First-principles data

TiCr2Ag9 in P4/mmm was studied in DFT-r2SCAN, where its electronic density of states near the Fermi level (within about 0.4 eV) equals 0.476 states/eV per atom, its spin polarisation in the vicinity of the Fermi level equals 18.02 %, its Voigt–Reuss–Hill shear modulus equals 24.04 GPa, its Young's modulus E in the Hill approximation equals 66.73 GPa, its C11 equals 112.8 GPa and its C12 equals 93.08 GPa. Within PET-OMAD-S (machine-learned potential), Al3CuSc2 in P3m1 (lattice fixed to that of Sc2CuGa3) is found to have a Voigt–Reuss–Hill shear modulus of 64.50 GPa, a Young's modulus E in the Hill approximation of 159.0 GPa, a C11 of 204.4 GPa, a C12 of 84.07 GPa, a C13 of 56.70 GPa and a C33 of 125.2 GPa. Within AM05, La2Ni3Sb4Zn in P-4m2 (under uniaxial strain of +1% in the [110] direction, other dimensions fixed) (remark: doubtful: the average over energy may be far from the value at the Fermi level itself, and can even change the other way) is found to have an electronic density of states near the Fermi level (within about 0.2 eV) of 0.407 states/eV per atom. Fr2H4Ni in I4/mmm was studied in DFT-PBEsol (remark: doubtful), where its ε(0) equals 7.1. Within DFT-PBEsol, B6V5 in Cmmm (+1.2% (001) biaxial strain) is found to have a calculated electronic band gap of 0.00 eV. AlAs2Ga3N2 in Pm was studied in LAK (remark: doubtful: it includes the strain energy of another functional's geometry), where its E_f equals -0.28 eV per atom. BIr3Sm in Pm-3m was studied in PBEsol+SOC, where its electronic density of states near the Fermi level (within about 0.2 eV) equals 2.139 states/eV per atom, its maximum local spin moment equals 5.093 μB and its largest orbital moment magnitude on any atom equals 2.027 μB. HfIr8 in I4/mmm was studied in SG4, where its E_f equals -0.25 eV per atom. Within MN15-L, S2SeZn3 in P6_3mc (pressure: 8 GPa) is found to have a calculated electronic band gap of 2.88 eV. LaInTeSe in Pm was studied in DFT-r2SCAN, where its directionally averaged hole effective mass (harmonic mean) equals 0.425 m0. Within BEEF-vdW, Ba4CuAuBi2 in P4/mmm is found to have a calculated electronic band gap of 0.31 eV. C6H8N2O2 in P2_1/c (pressure: 4.5 GPa) was studied in r²SCAN+D3(BJ), where its lowest q = 0 optical phonon frequency ν_opt (minus sign if imaginary) equals 74.41 cm-1.